EuCu₃Al₇ [R3̄c] / PBE+U / magnetic moment per atom: 0.7 μB/atom